First-principles data

- full-Heusler ZrRu2Sn: WC formation energy from the elements -0.6 eV/atom
- cubic Y2MnS4 in Fd-3m, +1% strain applied along the [001] axis: PBEsol calculated density 3.666 g/cm3, mean nearest-neighbour distance 2.494 Å, minimum first-shell distance around S 2.408 Å, maximum first-shell S–neighbour separation r_max 2.716 Å, ⟨ε_⊥⟩ -0.370 % [experimental value: unstrained Y2MnS4 (orthorhombic, Cmcm): density = 3.975 g/cm³ (X-ray density)]
- orthorhombic Ba4Au2BiP in Pmmm, +2.25% shear deformation between [001] and [010]: MACE-MPA-0 (machine-learned potential) energy difference ΔE with respect to the unstrained lattice 0.565 meV/atom, shear stress component 0.237 GPa
- tetragonal Li2TlGaSe4 in I-42m, +3% shear deformation between [001] and [110]: PET-MAD-S 1.6 (machine-learned potential) energy difference ΔE with respect to the unstrained lattice 1.332 meV/atom, shear stress component 0.582 GPa
- orthorhombic FeCo10Ni in Pmm2: OFR2 total magnetic moment per atom 1.6 μB per atom
- MnAu4Mg3 in I4/mmm: WC (remark: doubtful: it includes the strain energy of another functional's geometry) formation energy from the elements -0.5 eV/atom
- tetragonal KLaTe4 in P4/nbm: r2SCAN atomic volume 37 Å3/atom
- orthorhombic Zn6Se4TeS in C222: r2SCAN calculated density 5.205 g/cm3, mean nearest-neighbour distance 2.426 Å, a 5.698 Å, unit-cell edge length b 17.07 Å, c-axis length 5.695 Å, mean distance d_avg of the 4 nearest atoms from the Zn site 2.468 Å
- trigonal AgAuNiIn in P3m1: rev-vdW-DF2 formation energy from the elements 0.1 eV/atom
- trigonal PdAuBi2 in P-3m1, pressure: 2 GPa: r²SCAN+rVV10 computed E_gap 0.0 eV
- monoclinic K2Ge2H4ICl in Pm: SevenNet-l3i5+D3(BJ) (machine-learned potential) (remark: doubtful: it relaxed to a cell whose proportions differ from the given one's by over 8%) G_VRH 4.70 GPa, polycrystalline Young's modulus (Hill) 12.66 GPa, Poisson's ratio ν_H in the Hill approximation 0.347, polycrystalline longitudinal sound velocity 2.660 km/s, transverse wave speed c_T in a polycrystalline solid 1.287 km/s, Debye temperature Θ_D from the average sound velocity 151.8 K
- MgCl2, freestanding sheet: TASK (remark: doubtful: the result may have an error that comes from the set-up or the analysis) electron band mass 0.72 m0
- orthorhombic Y4IrSe3 in Cmmm: r2SCAN near-Fermi-level density of states (DOS, window half-width ≈ 0.2 eV) 0.641 states/eV per atom
- orthorhombic MgZn3Se2Te2 in Cmm2: PBEsol G_VRH 21.43 GPa, polycrystalline Young's modulus (Hill) 56.51 GPa, Poisson's ratio ν_H in the Hill approximation 0.318, polycrystalline longitudinal sound velocity 4.002 km/s, transverse wave speed c_T in a polycrystalline solid 2.065 km/s
- tetragonal CeSi2 in I4_1/amd: PBEsol+SOC near-Fermi-level density of states (DOS, window half-width ≈ 0.2 eV) 1.698 states/eV per atom
- tetragonal K2UO4 in I4/mmm, (100) in-plane biaxial strain of +1%: r²SCAN+rVV10+SOC energy difference ΔE with respect to the unstrained lattice 1.778 meV/atom, half-trace of the in-plane stress tensor (compression negative) 1.580 GPa